First-principles data

- SiOC(CH<sub>3</sub>)(CHC(CH<sub>3</sub>)(O)) adsorption on Ni/Si-terminated NiSi(111): rev-vdW-DF2 (remark: the surface itself rearranges) intramolecular O–Si bond length of the adsorbed species 1.69 angstrom
- SiCl3OC(CH3)(CHC(CH3)(O)) adsorbed on Co/Si-terminated CoSi2(110): rev-vdW-DF2 (remark: a lower, chelated state may have been missed) intramolecular O–Si bond length of the adsorbed species 1.62 angstrom, maximum Si-Cl bond length within the adsorbate 2.07 angstrom